Simulation summary

(10-10) rhombohedral CoW surface in R-3m, t<sub>film</sub> = 3.9 Å by hybrid DFT (HSE06) (remark: doubtful: it includes the strain energy of another functional's geometry) -> surface energy 2.96 J/m2
(010) orthorhombic Mo<sub>3</sub>Ti surface in Immm, t<sub>film</sub> = 4.4 Å by hybrid DFT (HSE06) -> work function 4.48 eV
Ru2PtAg in R3m, (11-20) surface, 6.8 Å film by DFT (r2SCAN) -> surface energy 2.24 J/m2
rhombohedral TcAg<sub>2</sub>I<sub>6</sub> in R-3, substitutional rhenium impurity at the technetium site, 1 of 4 replaced by r²SCAN+rVV10 -> lattice constant a 7.281 Å, lattice constant c 19.45 Å, mean distance from the doped site to its 6 nearest neighbours 2.733 Å, change in volume per atom 4.582 %
(11-20) hexagonal SnCoTi surface in P6<sub>3</sub>/mmc, t<sub>film</sub> = 8.8 Å by MACE-MPA-0 (machine-learned potential) -> surface energy 1.49 J/m2
tetragonal CuNi<sub>2</sub>Mn in I4/mmm by DFT (PBEsol) -> lowest optical phonon at the zone centre (negative if imaginary) 201.5 cm⁻¹
NbS2H in R3m, sheet, 1 layer by rev-vdW-DF2 -> cleavage energy 0.35 J/m2
CuAsTe3 in Cmc21, (110) surface, 12.4 Å film by HISS -> ionization energy 4.86 eV
CdHg2SeTe2 in Imm2, (100) surface, 4.5 Å film by HISS+SOC -> electron affinity 3.79 eV
cubic Co<sub>7</sub>Hf<sub>4</sub>Ge<sub>6</sub> in Im-3m, substitutional vanadium impurity at the cobalt site (6-fold site), 1 of 14 replaced by hybrid DFT (HSE06) -> substitution energy -0.51 eV
(10-10) trigonal RhLiRb<sub>2</sub>Br<sub>6</sub> surface in P-3m1, t<sub>film</sub> = 18.9 Å by HSE12s+SOC -> calculated smallest direct gap 3.290 eV
orthorhombic Al<sub>4</sub>NiRu<sub>3</sub> in Pmmm, substitutional palladium impurity at the nickel site, 1 of 4 replaced by r²SCAN+SOC -> density of states within about 0.4 eV of the Fermi level 0.505 states/eV per atom